Calculated properties

Compound; Symmetry; Case; Theory; Remark; Result
hexagonal CrRu₂; P6₃/mmc; (10-10) surface, 10.7 Å film; DFT (LDA); -; workfunction 4.26 eV
tetragonal Ni₄CuAl₅; P4/mmm; (110) surface, 8.2 Å film; optB88-vdW; doubtful; DOS near E_F (about ±0.2 eV) 0.438 states/eV per atom
Ti2SnPtSe8; C2/m; sheet, 1 layer; rVV10; -; enthalpy of formation -0.54 eV/atom
monoclinic Fe₂Pt₂Ni₃; C2/m; (100) surface, 8.1 Å film; DFT (r2SCAN); -; net magnetization 1.35 μB per atom